Simulation summary

formula	space group	case	method	net magnetic moment μ [μ_B/atom]
orthorhombic IrCo$_{2}$Al	Immm	-0.5% uniaxial deformation along [100]	DFT (PBEsol)	0.83
orthorhombic HFeSe$_{2}$	Pnnm	-	DFT (PBEsol)	0.19
triclinic Cd$_{3}$Mn$_{2}$O$_{5}$	P$\bar{1}$	-	r2SCAN meta-GGA	0.00
hexagonal YNiP	P6$_{3}$/mmc	-	DFT (PBE)	0.00